r²SCAN+rVV10 run on Mn2CrHf2N5 in Cmc21, No. 36 finished: volume = 11.5 Å³ per atom
G0W0@r²SCAN run on Cu2GaAlSe4 in Pc, start: r²SCAN finished: least direct gap by G0W0 from r2SCAN = 1.27 eV, excess of the least direct gap over the band gap by G0W0 from r2SCAN = 0.00 eV
DFT-HSE06 run on CaScMoO4 in Imma, No. 74 finished: formation energy = -2.79 eV per atom
DFT-r2SCAN run on RbKCu2Se4 in P4/m, No. 83 finished: net magnetic moment = 0.00 μB per atom
DFT-r2SCAN run on RbLiMoO4 in I-4 finished: volume = 18.5 Å³ per atom
DFT-r2SCAN run on NbFeSi in Pnma, No. 62 finished: density = 7.06 g/cm³, energy above competing phases = -58 meV/atom, cohesive energy = 5.82 eV/atom, states at Fermi level = 0.59 per eV per atom
r²SCAN+rVV10 run on OsO2F in P212121, No. 19 finished: largest atomic moment = 0.72 μB, magnetisation = 0.00 T, lead of parallel spins over the best other order = -78 meV per magnetic atom
DFT-r2SCAN run on La2Al2Si in Cmcm, No. 63 finished: formation energy = -0.65 eV per atom
DFT-r2SCAN run on KAlSiS4 in I222, No. 23 finished: calculated band gap = 4.01 eV
r²SCAN+U run on FeCrVO7 in R3 finished: density = 2.76 g/cm³, energy above competing phases = -3 meV/atom
DFT-r2SCAN run on Cs2BaEuCl6 in Fm-3m, No. 225 finished: largest atomic moment = 6.85 μB, magnetisation = 0.21 T, lead of parallel spins over the best other order = 0.0 meV per magnetic atom
DFT-r2SCAN run on LiBiO3 in Pnna, No. 52 finished: density = 7.18 g/cm³, energy above competing phases = 12 meV/atom, cohesive energy = 3.81 eV/atom
DFT-r2SCAN run on BaSrTa2O7 in Immm finished: density = 7.31 g/cm³, energy above competing phases = -12 meV/atom, cohesive energy = 6.93 eV/atom
DFT-PBE run on MnP-type VAs finished: formation energy = -0.50 eV per atom
r²SCAN+rVV10 run on CsNi2Se2 in I4/mmm (remark: the magnetic order is undecided) finished: largest atomic moment = 0.99 μB, magnetisation = 0.26 T, size of the spin polarisation at Fermi level = 44 %, lead of parallel spins over the best other order = 2 meV per magnetic atom
DFT-r2SCAN run on Ba2La2Cu2ZnSiO10 in Cc, No. 9 finished: calculated least direct gap = 1.19 eV